{"formula": "CdCu2GeSe3S", "sg": "#1", "xc": "r2SCANh", "ΔH_mix relative to Cu2CdGeSe4 (I-4) and Cu2CdGeS4 (I-4) [meV/atom]": 3.121}
{"formula": "Ni6Zr2HfSc3", "sg": "#12", "xc": "PBEsol", "mean density of states in a window of roughly ±0.4 eV centred on EF [states/eV per atom]": 0.886}